Computed values

formula; space group; method; formation energy from the elements [eV/atom]
HfSn3S4Se4; Pm; rev-vdW-DF2; -0.7